Simulation summary

r²SCAN on r²SCAN+rVV10 geometries predicts that a t-HfO2 (110) slab in vacuum (P42/nmc, 4 cation layers) (top and bottom surfaces each with 2 H2O added per 26 Å², Miller indices of the 3.6 × 3.6 × 5.2 Å cell) (remark: the same calculation in r2SCAN+rVV10 missed its lab check; the bare film was held to its symmetry) has a [E(slab + n H2O) − E(bare slab) − n E(H2O)]/n of -2.047 eV.